Calculated properties

crystal; case; functional; remark; areal density of O(film)–Al(electrode) contacts [per nm²]; shortest contact distance between film O and electrode Al atoms [Å]; average O(film)–Al(electrode) bond length [Å]; areal density of K(film)–Al(electrode) contacts [per nm²]; shortest contact distance between film K and electrode Al atoms [Å]; average K(film)–Al(electrode) bond length [Å]
tetragonal P4mm KNbO₃(001) ferroelectric capacitor with Al(001) electrodes under short-circuit boundary conditions; 16 cation planes thick, ending in NbO2 below and KO above, fcc Al strained to fit the film, abrupt single-domain model, polarized away from the top interface, at the interface that the polarization points away from; r²SCAN+rVV10; "not checked against measurements; an electrode reconstructed"; 6.3; 1.74; 1.74; 31.7; 3.14; 3.41